DFT results

formula  space group  case  functional  remark  result
HfMoCo₅Zn₂Sn  C2/m  -  r2SCAN  -  volume 13.4 Å^3/atom
Fe₂CuAuP₂  Cm  -  r²SCAN+rVV10  the magnetic order is undecided  net magnetic moment μ 0.19 μB per atom
ordered In₀.₅Ga₀.₅Sb₂  C2/m  -  r²SCAN+rVV10  -  ΔH_f -0.10 eV/atom
Au₂O₃Se₃S  P1  -  r²SCAN+rVV10  -  calculated smallest direct band-gap energy E_g,dir 1.00 eV
La₂Dy₂Mg₂InAl  P4̄m2  -  r2SCAN  -  ΔH_f -0.35 eV/atom
Fe₂Ni(101) surface  I4/mmm  -  PBEsol  -  WF 4.54 eV
Fe₃Co₂Al₈(111) surface  I4̄3m  -  r2SCAN  -  surface formation energy 1.73 J/m^2
RbKLiAlH₆  R3̄m  -  r2SCAN  -  ΔH_f -0.36 eV/atom
VCrMn₄Co₆B₆  Pm  -  r2SCAN  -  modulus of rigidity 166 GPa; E-modulus 404 GPa
ScTiNbO₆  Pmmn  non-spin-polarized  r2SCAN  -  ρ 4.57 g cm⁻³; cohesive energy (E_coh) 6.89 eV/atom
Ga(CO3)F  P2/c  -  r²SCAN+rVV10  -  calculated smallest direct band-gap energy E_g,dir 5.42 eV
Ba₂PdTeO₆  I4/m  -  G0W0 with the Bethe-Salpeter equation (from r²SCAN)  -  lowest zero-momentum exciton energy E_X (G0W0/BSE) 1.48 eV; S_1 exciton binding energy on the G₀W₀ band structure 0.72 eV
CuPt-ordered InSb₀.₅As₀.₅  -  -  r²SCAN+rVV10  -  net magnetic moment μ 0.00 μB per atom
CoNi2P  P4/nmm  -  r²SCAN+rVV10  -  ΔH_f -0.21 eV/atom
orthorhombic magnesium germanium nitride  Pna2₁  -  the RPA on the volume (on r²SCAN's orbitals)  -  volume in the random-phase approximation 11.73 Å^3/atom
DyNiGe3  Cmmm  -  r2SCAN  -  ρ 8.21 g cm⁻³; decomposition energy (negative if stable) -13 meV per atom; density of states at the Fermi level 0.25 per eV per atom